Computed values

When the close-packed step with a triangular microfacet (type B) between (111) terraces of nickel [Fm-3m] (no reconstruction, monolayer-high, from the (553) vicinal surface with 9.2 Å wide terraces) is calculated with r²SCAN+rVV10 on rescaled PBEsol geometries (remark: such dipoles came out smaller than the few measured ones), the step dipole per period along the edge (positive values lower the work function) is 0.158 D.
We ran r²SCAN+rVV10 on rescaled PBEsol geometries on the [001] step on the (110) surface of metallic rhodium [Fm-3m] (no reconstruction, monolayer-high, from the (210) vicinal surface with 4.0 Å wide terraces) (remark: run without spin, though a magnetic state lies lower; rough, as it depends on the slab's thickness; such dipoles came out smaller than the few measured ones) and found that its step dipole per period along the edge (positive values lower the work function) is -0.016 D.